Formula	Space group	System	Method	Remark	A<sub>iso</sub>(¹⁷⁷Hf) [MHz]	¹⁷⁷Hf anisotropic hyperfine parameter b (A∥ = a + 2b) [MHz]
HZO	Pc	W<sub>Hf</sub> center, polar orthorhombic phase, Hf and Zr in alternate (001) planes, charge 0, spin 1, about C1 symmetry, nucleus: Hf with 7 O at 2.05 to 2.25 Å, 3.53 Å from the atom with the most spin	DD-PBE0 on HSE06 geometries	hardly checked against measurements for such a metal; the isotropic part lacks core polarization	5.50	0.34
orthorhombic hafnium oxide	Pca2<sub>1</sub>	V<sub>O</sub>–Si<sub>Hf</sub> pair, charge -3, spin 1/2, on the O site with 3 Hf at a mean 2.10 Å, about C1 symmetry, nucleus: Hf with 6 O at 2.08 to 2.76 Å and 1 Si at 2.59 Å, 2.59 Å from the atom with the most spin	r²SCAN on HSE06 geometries	hardly checked against measurements for such a metal; the electron may be partly the host's own; the orbital term is left out, and may be large; the isotropic part lacks core polarization	-41.8	-4.39
tetragonal hafnium silicate	I4<sub>1</sub>/amd	H<sub>i</sub>–B<sub>Si</sub> pair, charge +1, spin 1/2, about C1 symmetry, nucleus: Hf with 8 O at 2.05 to 2.33 Å, 2.33 Å from the atom with the most spin	DD-PBE0 on HSE06 geometries	the isotropic part lacks core polarization	-9.94	-0.68
wurtzite aluminum nitride	P6<sub>3</sub>mc	Ti<sub>Al</sub>–Hf<sub>Al</sub> pair, charge -1, spin 3/2, about C1 symmetry, nucleus: Hf with 4 N at 2.02 to 2.15 Å, part of the defect, 2.75 Å from the atom with the most spin	r²SCAN on HSE06 geometries	hardly checked against measurements for such a metal; the ground state is unsure; the orbital term is left out, and may be large; the isotropic part lacks core polarization	49.9	9.13